Calculated properties

At the HSE level, PoO$_{2}$ (Fm$\bar{3}$m) (biaxially strained by +3% in the (001) plane, cell otherwise fixed) shows a computed bandgap of 2.31 eV.
At the evGW@r²SCAN level, ZnS (P3m1) (+0.8% biaxial strain parallel to (0001)) shows a computed bandgap of 3.90 eV. Measurements on unstrained ZnS (cubic, F-43m) find a band gap of 3.68 eV (298 K).